{"compound": "Hf2Nb2Zn", "space_group": "I4/mmm", "system": "(110) surface, 7.0 Å film", "method": "optPBE-vdW", "WF [eV]": 4.51}
{"compound": "Ag8SbAsP", "space_group": "C2, no. 5", "method": "PET-MAD-S 1.6 (machine-learned potential)", "maximum zone-centre phonon frequency ω_max of the modelled cell [cm-1]": 287.7}
{"compound": "BaAg2Ge2", "system": "slab model of the (100) surface, about 9 Å thick, with gold in place of the outermost silver", "method": "LDA", "WF [eV]": 3.80}
{"compound": "V2CS2", "space_group": "R-3m, no. 166", "method": "vdW-DF3-opt1", "mean density of states in a window of roughly ±0.4 eV centred on E_F [states/eV per atom]": 0.379}